Calculated properties

## clean (110) surface of tungsten, reaction HfCpCl3 → C5H4Cl3Hf* + H* (by C-H scission; HfCpCl3 = trichloro(cyclopentadienyl)hafnium) at a full inhibitor layer of acetylacetone (enol) (bound by Hacac → C5H7O2* + ½ H2; 2.7 per nm²), surface cell area 1.48 nm²
r²SCAN+rVV10 results
partial charge of the reacting W atom at the transition state from Bader analysis: 0.34 e
partial charge of the reacting C atom at the transition state from Bader analysis: -0.29 e
partial charge of the reacting H atom at the transition state from Bader analysis: -0.13 e